Computed values

Formula; Space group; Functional; V/N [Å^3/atom]
ordered CdSn0.5Ge0.5P2; I-4, No. 82; DFT-PBEsol; 23.5
ordered AgTa0.75Nb0.25O3; Im-3m, No. 229; SevenNet-l3i5 (machine-learned potential); 12.8
Fe4 Ni5; Immm, No. 71; MACE-MPA-0 (machine-learned potential); 11.5
arsenopyrite-type FeAsSe; -; DFT-r2SCAN; 15.7